NbOBr₂ in P1̄, no. 2 by r2SCAN+D3(BJ) -> computed energy band gap 1.04 eV
Pd₂TlSe₃ in P3̄m1, no. 164, cadmium dopant on a thallium site (Cd_Tl), 1 in 6 by BEEF-vdW -> substitutional energy 0.41 eV
MgTaGe in P4/nmm, no. 129, (001)-oriented surface, 14.0 Å film by PET-OMat-S (machine-learned potential) -> surface formation energy 0.77 J/m²
NaLuO₂ in R3̄m, no. 166, (101̄0)-oriented surface, 4.8 Å film by r2SCAN+rVV10 -> surface formation energy 2.21 J/m²